First-principles data

In₃Mg₁₂Pt [No. 123], cadmium-for-indium substitution (site 2 of 2), substituted fraction x = 1/6
functional: r²SCAN
unit-cell parameter a: 4.368 angstrom
unit cell dimension c: 17.51 angstrom
average distance from the impurity site to the 12 nearest atoms: 3.136 angstrom
relative variation of the volume per atom: -0.290 %

Ba₂Ge₃Mg₆ [No. 157], tin-for-germanium substitution, substituted fraction x = 1/9
functional: r²SCAN
unit-cell parameter a: 8.539 angstrom
unit cell dimension c: 4.653 angstrom
average distance from the impurity site to the 5 nearest atoms: 2.917 angstrom
relative variation of the volume per atom: 1.489 %

K2SO3 [P-3m1], Ba substituting for K (site 3 of 3), 1 in 12
functional: r²SCAN
unit-cell parameter a: 5.946 angstrom
unit cell dimension c: 6.971 angstrom
average distance from the impurity site to the 17 nearest atoms: 3.338 angstrom
relative variation of the volume per atom: 0.259 %

Br₅ClRb₂W [No. 107], iodine-for-bromine substitution (site 1 of 2), substituted fraction x = 1/20
functional: r²SCAN
unit-cell parameter a: 7.456 angstrom
unit cell dimension c: 10.40 angstrom
average distance from the dopant site to its nearest neighbor: 2.714 angstrom
relative variation of the volume per atom: 1.491 %